Computed values

## Ti3Nb2C4 [C2/m], (001) surface, 19.6 Å film
HISS results
calculated band gap: 0.0 eV

## MnTe2 [Pa-3], (001) surface, 6.3 Å film
HSE06 hybrid DFT results
calculated band gap: 0.0 eV

## ScHf3C2S2 [P3m1]
HSE06 hybrid DFT results
calculated band gap: 0.0 eV

## Cu4Au (110) [I4/m, tetragonal], 8.3 Å slab
DFT-LDA results
calculated band gap: 0.0 eV